Calculated properties

| Formula | Symmetry | System | Method | Remark | Result |
|---|---|---|---|---|---|
| gallium antimonide (GaSb) | F4̄3m | glide on (110) with slip vector 1/2[11̄0] | PBEsol on r2SCAN geometries | not checked against measurements | unstable stacking energy, atoms relaxed laterally as well as along the fault normal 866 mJ/m² |
| Ru(0001), with a full layer of H in fcc hollows | - | C atom (in CHF; bonded to H and F, and to 2 Ru of the surface) of reacted CF (turned into CHF (with H from the slab, on Ru)), coverage 0.99 per nm² | RPBE ΔSCF on r2SCAN+rVV10 geometries | its lab check passed, but had no case like this; other products may be lower | binding energy of the C 1s photoemission line (zero at the Fermi level, calibrated using one measured line) 284.77 eV |
| F-covered Pt(111) (0.9 F atoms per nm² on the terrace) | - | etch step *PtF2 + *F → PtF3(g) (the Pt is an adatom, and takes F from the terrace), 1.07 nm² supercell | r2SCAN+rVV10 | its electronic state is in doubt; the open-shell product is less sure | zero-point energy correction to the reaction energy, products separated -0.02 eV |
| FeB-type titanium monosilicide | - | - | r²SCAN | not checked against measurements | closed electron pockets, proportion of FS area 57 %; closed hole pocket share of the Fermi surface area 43 % |
| Ir | Fm-3m | (775) surface, unreconstructed, vicinal to (111) | GGA-PBEsol | not checked against measurements | surface formation energy 2.9 J m-2 |
| freestanding HfO₂ membrane with (001) faces and 6 cation layers, derived from the polar oIII polymorph (Pca2_1) | - | polar axis c, with 2 × (OH⁻ added on the positive face and H⁺ added on the negative face) per 26 Å² cell, faces named by its polarization as cut | r2SCAN+rVV10 | not checked against measurements; the film left that phase as it relaxed, and what it became depends on the search | vertical distance from cation layer 1 to cation layer 2, counted from the surface with positive bound charge 2.578 Å; vertical distance from cation layer 2 to cation layer 3, counted from the surface with positive bound charge 2.595 Å; vertical distance from cation layer 3 to cation layer 4, counted from the surface with positive bound charge 2.594 Å; vertical distance from cation layer 4 to cation layer 5, counted from the surface with positive bound charge 2.595 Å; vertical distance from cation layer 5 to cation layer 6, counted from the surface with positive bound charge 2.578 Å |
| the gas-phase dissociative electron attachment e⁻ + PbOF2 → PbF2⁻ + O | - | - | CCSD(T)//ωB97X-D3(BJ) | not checked against measurements | thermochemical threshold E_th(0 K) -0.66 eV |
| gas-phase EI fragmentation pathway SiHClBr + e⁻ → SiHCl + Br⁺ + 2e⁻ | - | - | ωB97M-V//ωB97X-D3(BJ) | not checked against measurements | thermochemical threshold E_th(0 K) 14.18 eV |
| bare Mo(110) | - | reaction EtSH → C2H5S* + H* (by C-H scission; EtSH = ethanethiol), 1.12 nm² cell, gas at 10 Pa | transition-state theory on optB88-vdW//r2SCAN+rVV10 | r2SCAN+rVV10 missed its lab check on sticking probabilities; assumes that the H is carried off; with estimated vibrations | log10 of the site-normalised net rate (s⁻¹) at 150 °C, parallel reactions not considered 4.3; log10 of the site-normalised net rate (s⁻¹) at 250 °C, parallel reactions not considered 4.5; log10 of the site-normalised net rate (s⁻¹) at 350 °C, parallel reactions not considered 4.4; log10 of the site-normalised net rate (s⁻¹) at 450 °C, parallel reactions not considered 4.4 |
| amorphous Ga₂O₃ | - | O atom (neighbours Ga at 1.89 Å (which has 4 O), Ga at 1.89 Å (4 O), Ga at 1.90 Å (3 O); 5.6 Å from the defect) at an O vacancy holding one H (charge 0; as H on metal; the missing O was bonded to 3 Ga; nearest metals Ga at 1.7 Å, Ga at 1.8 Å, Ga at 2.4 Å, Ga at 3.0 Å and Ga at 3.2 Å) | LAK on r2SCAN geometries | not checked against measurements; a learned potential made the glass; this form is never the stable one in HSE06 | isotropic component of the ¹⁷O hyperfine tensor -111 MHz; ¹⁷O hyperfine coupling A_xx (smallest-magnitude principal value) -90.0 MHz; ¹⁷O HFC tensor principal value of intermediate magnitude -90.0 MHz; largest-magnitude principal value of the ¹⁷O hyperfine tensor -153 MHz |
| substitutional Cl on the Si site at the Si-terminated CoSi₂(111)/Ru(0001) coincidence interface | - | 0.86 nm² of interface per solute atom, supercell with 7:13 surface cells, rotation angle 5.2°, in-plane strains in Ru of 2% and 2% | r²SCAN | not checked against measurements; an idealized interface, with no sites tried inside the Ru | E_seg at the most stable segregation site, relative to a substitutional site in bulk CoSi₂ (negative if bound) -0.53 eV |
| IGZO (InGaZnO₄) | P2/m | Li substituting for Zn neighboring Sn substituting for In, cation-ordered phase, lowest-total-energy configuration at each defect charge | r²SCAN | not checked against measurements | relaxation volume in charge state 0 -4.0 Å³; biaxial strain coefficient of the formation energy, (001) plane, tensile strain positive, charge state q = 0 53 meV/%; formation energy change per unit tensile strain under [100] uniaxial stress, defect charge 0 14 meV/% |
| gas-phase reaction AlMe2(tBu) → AlHMe2 + Me2C=CH2 | - | - | ωB97M-V//PBE0-D3(BJ) | this method missed its lab check | ΔH‡_298K for a single step 127.2 kJ mol⁻¹; ΔG‡ (298 K, 1 bar), one step 136 kJ mol⁻¹; ΔG‡ (500 K, 1 bar), one step 141 kJ mol⁻¹; ΔG‡ (700 K, 1 bar), one step 144 kJ mol⁻¹ |
| a free-standing (100) film of 6 cation layers cut from monoclinic (P21/c) Hf0.5Zr0.5O2 | - | Hf and Zr in alternate planes, in-plane lattice relaxed, with areas as cut, bare | r2SCAN+rVV10 | not checked against measurements | avg. bond length (cation layer no. 1 from the surface, top/bottom avg.) 2.078 Å; avg. bond length (cation layer no. 2 from the surface, top/bottom avg.) 2.129 Å; avg. bond length (cation layer no. 3 from the surface, top/bottom avg.) 2.134 Å |
| gas-phase silylation SiHCl3 + SiHCl3 → Si2Cl6 + H2 | - | - | ωB97M-V//ωB97X-D3(BJ) | - | quantum tunnelling correction factor at 100 °C from the Eckart model for the highest transition state 4.2; quantum tunnelling correction factor at 200 °C from the Eckart model for the highest transition state 2.2; quantum tunnelling correction factor at 300 °C from the Eckart model for the highest transition state 1.7; quantum tunnelling correction factor at 400 °C from the Eckart model for the highest transition state 1.4 |
| HfF4(100) | - | reaction HfH* + 3 F* → Hf vacancy + HfHF3(g) at a top Hf atom (originally bonded to 6 F), 1.52 nm² cell | RPBE//r2SCAN+rVV10 | not checked against measurements | energy to desorb the etch product 0.85 eV |
| otherwise hydrogen-terminated Si(001) 2x1 surface | - | reaction SiH2(g) → SiH2* (addition to dangling bonds; the Si atom bridges the two sites) at the two atoms of one dimer (bare Si and bare Si), 2.36 nm² supercell | RPBE//r2SCAN+rVV10 | not checked against measurements; a structure isn't fully relaxed | reaction energy from separated reactants to product -3.12 eV |
| the reaction SiI3N(C(CH3)(NCH3))(CH3)* → SiI2N(C(CH3)(NCH3))(CH3)* + I* on Co/Si-terminated CoSi(100) | - | - | RPBE//rev-vdW-DF2 | the saddle is mainly another motion than the bond's breaking; the top lies below the separated reactants or products | transition-state level on the energy profile, with the gas-phase reactant as zero 0.25 eV |
| HfF₄(100) | - | top Hf atom (originally bonded to 6 F) carrying 1 NMe2 (the surface has 1 F fewer), 1.52 nm² supercell | r2SCAN+rVV10 | - | QTAIM charge of the Hf atom 2.75 e; summed ligand Bader charge -0.39 e; Δz of the Hf atom (positive outward) 0.05 Å; d_min(Hf–surface) 2.03 Å; number of bonds still linking the Hf atom to the surface 5 |
| isolated neutral Sb–Re atom pair | - | spin-polarized (unrestricted), lowest state found | scalar-relativistic Hartree-Fock | unlike r2SCAN's | difference between the numbers of majority- and minority-spin electrons at 1.4 Å 2; difference between the numbers of majority- and minority-spin electrons at 1.5 Å 6; difference between the numbers of majority- and minority-spin electrons at 1.6 Å 6; difference between the numbers of majority- and minority-spin electrons at 1.8 Å 2; difference between the numbers of majority- and minority-spin electrons at 2 Å 4; difference between the numbers of majority- and minority-spin electrons at 2.2 Å 4 |
| RuCp2 adsorbed on α-cristobalite SiO2(101) with 4.9 F per nm² | - | coverage 0.61 per nm², intact | CCSD(T)-corrected RPA+rSE//r2SCAN+rVV10 | not checked against measurements; the cluster correction is less sure than usual | adsorption energy (negative if bound) -0.37 eV |
| Mo(NH₃)Br₄* dissociation to MoBr₄* + NH₃* on β-Mo₂N(001) (Mo/N termination) | - | - | rev-vdW-DF2 | this method missed its lab check; no saddle was found on the path | proposed-path barrier height above the adsorbed initial state 1.21 eV |
| the aqueous cleavage of the Si-O bond of Si(OH)-O at a corner of the cage Si4O6, whose other corners bear H (a cluster model of SiO2) by HF with H3O⁺ | - | 3 further explicit waters, etchant at 1 mol/L, its parts already together, associative path | r2SCAN-D4/SMD//B3LYP-D4 | this method missed its lab check | ΔG(separated reactants → reactant complex) at 25 °C 30.8 kJ mol⁻¹; Gibbs free energy of the first transition state (Si-F bond formation and H transfer) relative to the separated reactants at 25 °C 44.4 kJ mol⁻¹; ΔG(INT) vs. separated reactants (adduct, 25 °C) 38.1 kJ mol⁻¹; Gibbs free energy ΔG at 25 °C of the second transition state, in which the Si–O bond breaks and H is transferred, referenced to infinitely separated reactants 36.3 kJ mol⁻¹; product-complex free energy at 25 °C, referenced to the free reactants -62.1 kJ mol⁻¹ |
| isolated neutral Cr–Br atom pair | - | classical trajectories on the repulsive branch of the lowest potential curve found, at the stated c.m. energy | scalar-relativistic PBE0 | not checked against measurements | momentum-transfer cross section at 100 eV 3.93 Å²; momentum-transfer cross section at 300 eV 2.40 Å²; momentum-transfer cross section at 1000 eV 1.24 Å²; momentum-transfer cross section at 3000 eV 0.613 Å² |
| gaseous Zn(dmae) | - | name: (2-dimethylaminoethoxo)zinc | B2GP-PLYP-D3(BJ)//ωB97X-D3(BJ) | not checked against measurements; the ion is at best metastable | adiabatic ionisation energy 6.53 eV |
| bare W(110) | - | HfI4 adsorbed on a full inhibitor layer of trimethoxy(propyl)silane (bound by Si(nPr)(OMe)3 → SiC5H13O2* + CH2O* + ½ H2; 2.0 per nm²), 1.48 nm² cell, gas at 10 Pa | transition-state theory on rev-vdW-DF2//r2SCAN+rVV10 | not checked against measurements; with estimated vibrations | log₁₀ of the equilibrium fractional surface coverage of the undissociated molecule at 250 °C, reactions excluded -8.6 |
| amorphous In-Ga-Zn-O (In:Ga:Zn = 5:1:3) | - | O atom (neighbours Ga at 1.85 Å (which has 4 O), Zn at 1.97 Å (4 O), In at 2.11 Å (5 O), Zn at 2.46 Å (3 O); 3.19 Å from the defect) at an O vacancy (charge 0; the missing O was bonded to 2 In and 2 Zn; nearest metals Zn at 1.7 Å, Zn at 1.8 Å, In at 2.4 Å, In at 2.7 Å and Zn at 2.7 Å), broadening width 1 eV, energies corrected to reproduce the experimental peak in ZnO | r2SCAN with a full core hole | not checked against measurements; a learned potential made the glass | height of the only peak in the O K-edge absorption cross-section 1.20 Mb |
| 2H-tungsten diselenide | - | Re substituting for W | HSE | - | ZPL energy for hole capture by the 0 charge state 1.02 eV; lattice reorganization energy λ (h⁺ capture, initial q = 0) 0.27 eV; average vibrational quantum for hole capture by a center of charge 0 17 meV; lower limit on the Huang–Rhys factor for hole capture by a center of charge 0 15.9; classical barrier for nonradiative hole capture in charge state 0 0.52 eV; emission peak energy for radiative hole capture in charge state 0 0.75 eV |
| amorphous In-Ga-Zn oxide (In:Ga:Zn = 2:1:1) | - | O atom (bonded to 1 In, 1 Ga and 1 Zn at 1.86 to 2.05 Å), defect-free, quenched sample 3 | HSE06 on r2SCAN geometries | such values missed their lab check; a learned potential made the glass | ¹⁷O quadrupolar coupling constant C_Q 6.08 MHz |
| Si₃₆N₂₂C₂₈H₅₄ model of a-SiCN:H at 39 at% H | - | one CO molecule, at one cell's bottleneck, in a ring of 12 Si, 5 C and 7 N atoms, centred 1.38 Å from the nearest atom of the undisturbed glass, closest contact C to H 2.02 Å | transition-state theory on r2SCAN+rVV10 | not checked against measurements; the glass is a bond-switching model; for the intact gas, which may also react with the glass; uncertain by an order of magnitude or more; a real film may be far more permeable | log₁₀[P/(mol m⁻¹ s⁻¹ Pa⁻¹)] (that cell, dilute gas, 25 °C) -38.7; log₁₀[P/(mol m⁻¹ s⁻¹ Pa⁻¹)] (that cell, dilute gas, 200 °C) -30.1; log₁₀[P/(mol m⁻¹ s⁻¹ Pa⁻¹)] (that cell, dilute gas, 400 °C) -25.7 |
| alpha-Si3N4 | P31c | Pb on Si's site, on the 6c site with 4 N neighbours at a mean 1.74 Å | HSE | - | d_min(Pb–N), q = 0 2.02 Å; Pb off-site displacement, q = 0 0.12 Å; d_min(Pb–N), q = -2 2.25 Å; Pb off-site displacement, q = -2 1.98 Å |
| HCO/C54-TiSi₂(111) (Si-terminated) | - | - | RPBE//rev-vdW-DF2 | the same calculation in rev-vdW-DF2 missed its lab check; some starts fell apart, so it may be short-lived | formation energy referenced to gas-phase CH₄, H₂O and H₂ 2.03 eV |